DFT results

formula  space group  system  method  remark  result
vacuum-separated Hf0.5Zr0.5O2 (011) slab containing 8 cation planes and constructed from the non-centrosymmetric orthorhombic structure (space group Pca2_1)  -  P ∥ c, alt. Hf/Zr planes, F⁻ ads. on (+) face, H⁺ ads. on (−) face, 1 each per 37 Å²  r2SCAN on r2SCAN+rVV10 geometries  not checked against measurements; the bare film is only metastable  energy change from the bare film (per pair of charges put on the faces, taking up HF, negative if favorable) -3.434 eV
V_O + S near the interface of a-HfO2 on a-In3GaZn2O8  -  0.1 Å into the a-HfO2 from interface 1  hybrid DFT (HSE06)  one site in one model; the defect moves or rebonds away from this site; this method missed its lab check  isotropic S-33 hyperfine coupling of the atom with the most spin (charge state +5) 28.0 MHz
cubic InP  No. 216  Be substitutional on In complexed with an O substitutional on P, charge +2, atom: Be with 1 O at 1.50 Å and 2 P at 2.14 Å, part of the defect  PBEsol ΔSCF on r2SCAN geometries  such values missed their lab check, which had only other elements; one k-point can split like atoms by about 0.3 eV  core-level Be 1s binding-energy shift (relative to Be on In's site at charge -1) 0.85 eV
the aqueous cleavage of the Si-O bond of Si(OH)3-OAl(OH)3⁻ (a cluster model of a silicate of Al) by acid hydrolysis with H3O⁺  -  3 further explicit waters, etchant at 1 mol/L, associative path  ωB97M-V/C-PCM//B3LYP-D4  this method missed its lab check; the change with temperature is unreliable; the metal has fewer neighbors than in many solids, so may react far more easily than its film; the metal may hold too few waters; forms with a further bridge, which can be much lower, were left out  log10 of the Eyring rate per bond in s⁻¹ (80 °C, 1 mol/L of etchant) -0.4
wurtzite GaN  No. 186  Ag substitutional on Ga, charge 0, spin 1, about Cs symmetry, nucleus: N with 3 Ga at 1.89 to 1.92 Å and 1 Ag at 2.13 Å, 3.49 Å from the atom with the most spin, mean of 2 alike  PBEsol on HSE06 geometries  -  isotropic ¹⁴N hyperfine coupling a 3.17 MHz; axial ¹⁴N hyperfine coupling b (A∥ = a + 2b) 3.31 MHz; quadrupole coupling eQVzz/h of ¹⁴N -0.80 MHz; net spin on the atom (in its Voronoi cell) 0.177 electrons
the aqueous oxidation of the Ge-Ge bond of GeH(GeH3)2-GeH3 (a cluster model of germanium) by H2O2 with HCl  -  3 further explicit waters, etchant at 1 mol/L, its parts already together, one-step oxidation  ωB97M-V/SMD//B3LYP-D4  this method missed its lab check; probably too high, as this functional overestimates saddles with a long O-O bond  Gibbs energy of the transition state relative to the separated reactants (2 Ge-O bonds form, Ge-Ge breaks, O-O breaks and H transfer, 25 °C) 150.8 kJ/mol
alpha-Al2O3  No. 167  C substitutional on O complexed with a Zr substitutional on Al, charge +1, atom: Zr with 5 O at 1.98 to 2.22 Å and 1 C at 2.16 Å, part of the defect  r2SCAN ΔSCF  such values missed their lab check, which had only other elements  core-level Zr 3d binding-energy shift (relative to Zr on Al's site at charge +1) -1.15 eV; initial-state part of the Zr 3d shift (relative to Zr on Al's site at charge +1) -0.82 eV; final-state (screening) part of the Zr 3d shift (relative to Zr on Al's site at charge +1) -0.33 eV
Ag on Ni's site in amorphous Ni60Nb40  -  mean over sites  PBEsol on r2SCAN geometries  not checked against measurements; a learned potential made the glass; only 1 site gave a value; sites were chosen for an easy hop of the host's atom  binding energy to a neighbouring Ni vacancy (positive if they attract) 0.24 eV; barrier to hop into a neighbouring Ni vacancy 0.11 eV
HfOsGe  P-62m  -  hybrid DFT (HSE06)  not checked against measurements; the lattice has imaginary phonons at 295 K in one or more functionals  Fermi surface area summed over both spins 18.5 Å⁻²; mean Fermi velocity 6.66 ×10⁵ m/s; density of states at the Fermi level 0.318 states/(eV atom)
subsurface interstitial H under the Mo(100) surface  -  1.3 H atoms/nm², most stable site up to 2.15 Å deep  rev-vdW-DF2  -  largest displacement of a host atom 0.28 Å; strain energy of the host lattice 0.28 eV
a-SiO2 with 4.1 F atoms/nm²  -  etch step (*O)SiF3 + COF2(g) → *OCOF + SiF4(g) (COF2 breaking the last Si-O back bond; once the site has reacted with 2 HF), reacting Si initially has nearest neighbors F at 1.56, 1.57 and 1.57 Å and O at 1.60 Å and loses its bond to the one at 1.60 Å, 1.45 nm² cell  r2SCAN+rVV10  not checked against measurements; one patch of a glass that a learned potential made; one site of one small amorphous model; the surface is metastable, as it has a lower form  adsorption energy before reaction (negative if bound) -0.36 eV; reaction energy (from the separated reactants to the separated products) 0.11 eV; reaction energy (from the separated reactants to the separated products, at the best site found) -0.40 eV; reaction energy (from the separated reactants to the adsorbed products, before desorption) -0.32 eV
pristine (100) facet of Cu  -  ordered monolayer of the thiol C11H22S (R-SH → RS* + ½ H2, R = undec-10-enyl), 3.94 × 10¹⁴ molecules/cm², 1 per cell  r2SCAN+rVV10 on rev-vdW-DF2 geometries  not checked against measurements  work function of the uncoated surface 4.66 eV